Simulation summary

## Pd3Pb3Bi4 (R-3)
r2SCAN+rVV10 results
cell volume per atom: 26.5 Å3/atom

## Ca2Fe9Al8 (R-3m), (10-11) facet
RPBE results
adsorption energy of intact N2 (RPBE): -0.78 eV

## LaCuSb2 (P4/nmm), (001) surface
r2SCAN results
work function φ: 5.09 eV

## FeTi4Ge3O16 (Pmmm)
r2SCAN+U results
net spin moment: 0.17 μB/atom

## BeAl2GeAs4 (I-42m)
r2SCAN results
ρ: 4.22 g/cm3
formation energy with respect to competing phases: 25 meV atom⁻¹
cohesive energy of the solid: 3.70 eV per atom

## LaTh2Ru3 (P2/c)
r2SCAN results
remark: with spin-orbit coupling
formation energy with respect to competing phases: 52 meV atom⁻¹

## Zn10Sn3O13 (P-3m1)
HSE06 results
theoretical E_gap: 2.60 eV

## NdMgNi4 (F-43m)
r2SCAN results
remark: 4f moments left out; the magnetic order is undecided
highest magnetic moment on any atom: 0.22 Bohr magnetons
μ_0M_s: 0.09 T
abs((N_↑ − N_↓)/(N_↑ + N_↓)) at EF: 49 %
magnetic energy difference ΔE = E_other − EFM (lowest-energy other order): 2 meV per magnetic atom

## Li2S (P42/mnm)
HSE06 results
theoretical minimum direct energy gap: 3.70 eV

## Ac3BiSe3 (R3c)
HSE06 results
theoretical minimum direct energy gap: 1.18 eV
theoretical SOC-corrected band gap: 0.81 eV

## Na4Ga3Ge3O12(OH) (Cc)
HSE06 results
theoretical minimum direct energy gap: 4.89 eV
theoretical SOC-corrected band gap: 4.88 eV

## LaBiMgTiO6 (R3), (01-15) facet
r2SCAN results
surface energy: 1.16 J/m^2

## SrLaCoRuSi2 (P-4m2)
r2SCAN results
remark: the magnetic order is undecided
net spin moment: 0.04 μB/atom

## 3R-TaS2 (R3m), (0001) surface
r2SCAN+rVV10 results
surface energy: 0.19 J/m^2

## anti-ThCr2Si2-type La2BiO2
r2SCAN results
ρ: 7.28 g/cm3
formation energy with respect to competing phases: -101 meV atom⁻¹
cohesive energy of the solid: 6.09 eV per atom
density of states at the Fermi energy: 0.15 per eV per atom

## Mg2ZnO3 (I4/mmm)
HSE06 results
theoretical E_gap: 4.33 eV